DFT results

Interstitial B at the 60° dislocation with Burgers vector b = 1/2⟨110⟩ in gold (space group Fm-3m) (Burgers vector 1/2⟨110⟩, line along ⟨110⟩, glide plane (111), one defect per 8.7 Å of line) was studied in DFT-PBEsol, where its B nearest-neighbour distance at the dislocation core equals 2.13 Å, its q_Löwdin(B) at the dislocation core equals -1.17 e, its lowest-energy site to core center distance equals 3.2 Å and its excess Voronoi volume of the lowest-energy site, evaluated in the undecorated dislocation core equals 1.4 %.